Simulation summary

According to r2SCAN+rVV10, the reaction Ge-H* + HfCl4 → Ge-HfCl3* + HCl (ligand exchange on a hydrogen-ended surface) on H-ended Ge(111), one H bonded to each top-layer Ge atom (periodic surface cell, 1.25 nm²) (remark: not checked against measurements) has an E_ads of the unreacted molecule (negative = bound) of -0.42 eV, an E_rxn (separated products vs. separated reactants) of 1.22 eV, a pre-desorption reaction energy, from separated reactants to adsorbed products of 0.99 eV and an E_des of the gaseous product of 0.24 eV.